| Formula | Space group | Method | Result |
|---|---|---|---|
| Tl4SnS3 | No. 108 | HSE06 with spin-orbit coupling | HSE06 spin-splitting energy ΔE at the CBM 4 meV; Eg (HSE06+SOC) 0.88 eV; VBM spin splitting (HSE06) 0.000 meV; Rashba spin-orbit coupling parameter at the top of the valence band in HSE06 0.03 eV Å; difference between the minimum direct gap and the fundamental gap (HSE06+SOC) 0.15 eV; HSE06 VBM valley splitting 0.000 meV |
| RbLiHfSe3 | No. 63 | r²SCAN, of the electrons alone | n 2.490; linear birefringence 0.656 |